Within PBEsol on rescaled r2SCAN geometries, the C-N pair (interstitial C and interstitial N) in Ru in P63/mmc (96-site supercell) (remark: not checked against measurements; may not be converged with the k-mesh) is found to have a binding energy of the lowest-energy configuration found (positive = attractive) of 0.017 eV.